First-principles data

- Zr2O (P-31m), neutral H interstitial, 27-atom cell: HISS average DOS within approximately ±0.4 eV of the Fermi level 0.232 states/eV per atom
- ZrSn3S6Te2 (Cm, monoclinic), substitutional Br on the S site (Br_S) (site 2 of 4), 1/12 substitution: LDA average DOS within approximately ±0.4 eV of the Fermi level 0.246 states/eV per atom
- Ru2CuAl3 (P4/nmm, tetragonal): HSE12s average DOS within approximately ±0.4 eV of the Fermi level 0.230 states/eV per atom
- LiIrF6 (R-3, rhombohedral), substitutional Na on the Li site (Na_Li), 1/4 substitution: r²SCAN (remark: doubtful: the run may have ended in a false, metastable or unconverged electronic or spin state) average DOS within approximately ±0.4 eV of the Fermi level 0.343 states/eV per atom, spin polarization near the Fermi level -97.80 %
- Rh, substitutional Ru (Ru_Rh), 1/27 substitution: vdW-DF-C09 average DOS within approximately ±0.4 eV of the Fermi level 1.361 states/eV per atom
- ordered SnS1.75Te0.25 (Pm, monoclinic), neutral antisite S on the Sn sublattice (S_Sn) (site 1 of 4), supercell of 24 atoms: optB86b-vdW average DOS within approximately ±0.4 eV of the Fermi level 0.139 states/eV per atom
- MnRuBi2P2 (Pm): v2-sregTM average DOS within approximately ±0.4 eV of the Fermi level 0.472 states/eV per atom, spin polarization near the Fermi level -15.80 %, highest spin moment of any atom 2.984 μ_B
- Ni2GaO4 (I4_1/amd, tetragonal), substitutional Pt on the Ni site (Pt_Ni), 1/8 substitution: AM05 average DOS within approximately ±0.4 eV of the Fermi level 0.536 states/eV per atom, spin polarization near the Fermi level 19.17 %, total spin magnetic moment of the cell 12.03 μ_B, highest spin moment of any atom 1.431 μ_B
- Sn2Si5C (Pm, monoclinic), substitutional As on the C site (As_C), 1/4 substitution: HSE06 average DOS within approximately ±0.4 eV of the Fermi level 0.140 states/eV per atom
- Co6Ga5Al (Cmmm, orthorhombic): LDA average DOS within approximately ±0.4 eV of the Fermi level 0.607 states/eV per atom
- Sc5Hf3N8 (R-3m, rhombohedral): r2SCAN-L average DOS within approximately ±0.4 eV of the Fermi level 0.206 states/eV per atom
- MgPt5As (P4/mmm): TPSS average DOS within approximately ±0.4 eV of the Fermi level 0.433 states/eV per atom
- Y3IrRhPtZn3 (P3, trigonal), neutral Y-site vacancy (V_Y), supercell of 27 atoms: HSE06 average DOS within approximately ±0.4 eV of the Fermi level 0.382 states/eV per atom
- BaAuCu (P-6m2, hexagonal), substitutional Pt on the Au site (Pt_Au), 1/8 substitution: HSE06 (remark: doubtful) average DOS within approximately ±0.4 eV of the Fermi level 0.303 states/eV per atom
- Zr3Ti5PN7 (C2), far pair: vdW-DF2 average DOS within approximately ±0.4 eV of the Fermi level 0.450 states/eV per atom
- RuAg2Zn5 (C2/m, monoclinic): r2SCAN-L (remark: doubtful) average DOS within approximately ±0.4 eV of the Fermi level 0.364 states/eV per atom
- TiMo5Ge2 (P-4m2, tetragonal): HSE06 average DOS within approximately ±0.4 eV of the Fermi level 0.371 states/eV per atom
- Ca2AgAl7 (P4mm, tetragonal), neutral antisite Ca on the Al sublattice (Ca_Al) (site 1 of 5), supercell of 40 atoms: r2SCAN+SOC average DOS within approximately ±0.4 eV of the Fermi level 0.278 states/eV per atom
- ordered Ba0.75Sr0.25Au (Im-3m, cubic), neutral Au-site vacancy (V_Au), supercell of 32 atoms: PBEsol average DOS within approximately ±0.4 eV of the Fermi level 0.707 states/eV per atom
- Ba2Ti6O13 (C2/m, monoclinic): PBEsol average DOS within approximately ±0.4 eV of the Fermi level 0.311 states/eV per atom
- ordered FeIn1.5Ga0.5Se4 (C2, monoclinic): r²SCAN average DOS within approximately ±0.4 eV of the Fermi level 0.120 states/eV per atom, spin polarization near the Fermi level -97.26 %, highest spin moment of any atom 3.367 μ_B
- ZrNbMo (Imma): WC average DOS within approximately ±0.4 eV of the Fermi level 1.094 states/eV per atom
- Sr2IrGe (Amm2, orthorhombic), neutral Ir-site vacancy (V_Ir), supercell of 32 atoms: PBEsol average DOS within approximately ±0.4 eV of the Fermi level 0.623 states/eV per atom
- Ta2NbV2N5 (P3m1, trigonal), substitutional Ti on the vanadium site (Ti_V) (site 1 of 2), 1/8 substitution: r²SCAN average DOS within approximately ±0.4 eV of the Fermi level 0.244 states/eV per atom
- SrLaNiO4 (Cmcm, orthorhombic), substitutional Ti on the La site (Ti_La), 1/4 substitution: r²SCAN average DOS within approximately ±0.4 eV of the Fermi level 0.057 states/eV per atom, spin polarization near the Fermi level 80.96 %, total spin magnetic moment of the cell 5 μ_B, highest spin moment of any atom 1.452 μ_B
- Sc4RuCu2Ga (R-3m, rhombohedral), substitutional Si on the Ga site (Si_Ga), 1/4 substitution: optB88-vdW average DOS within approximately ±0.4 eV of the Fermi level 0.619 states/eV per atom
- inverse trirutile Cr2WO6 (P4_2/mnm, tetragonal): PBEsol (remark: not the ground state) average DOS within approximately ±0.4 eV of the Fermi level 0.222 states/eV per atom, spin polarization near the Fermi level 67.28 %, highest spin moment of any atom 2.416 μ_B [measured: ordered moment = 2.14 μB (for Cr, 4.2 K)]
- TiCoCu (P4/nmm, tetragonal): PBEsol average DOS within approximately ±0.4 eV of the Fermi level 0.793 states/eV per atom, spin polarization near the Fermi level -28.24 %, highest spin moment of any atom 0.604 μ_B
- A15 Mo3Pt, substitutional As on the Pt site (As_Pt), 1/8 substitution: LDA average DOS within approximately ±0.4 eV of the Fermi level 0.925 states/eV per atom
- Ta2Ga (I4/mmm, tetragonal): N12 average DOS within approximately ±0.4 eV of the Fermi level 0.801 states/eV per atom
- ScPd14Ag (P4/mmm): HSE06 average DOS within approximately ±0.4 eV of the Fermi level 0.794 states/eV per atom
- IrSn (P-3m1, trigonal), substitutional Ge on the Ir site (Ge_Ir), 1/18 substitution: HISS average DOS within approximately ±0.4 eV of the Fermi level 0.300 states/eV per atom